DFT results

* clean Ru(0001) compared with amorphous SiO₂ with an OH density of 4.1 nm⁻², initial uptake of (1-ethyl-1,4-cyclohexadiene)(ethylbenzene)ruthenium after the inhibitor butylphosphonic acid (100 Pa; a full layer wherever it stays), precursor supplied at 10 Pa: transition-state theory on r2SCAN+rVV10 (no better than guessing on published processes) (remark: this method missed its lab check on sticking probabilities; first steps on ideal surfaces, not a film's selectivity; one patch of a glass that a learned potential made; the reference surface relaxed to a lower form; the slab has a lower form; this approach missed its lab check on selectivity; uptake on Ru(0001) may be too low; uptake on SiO2 may be too low) log10 of the relative uptake rate on Ru(0001) versus SiO₂ at 150 °C -44.0, log10 of the relative uptake rate on Ru(0001) versus SiO₂ at 250 °C -36.5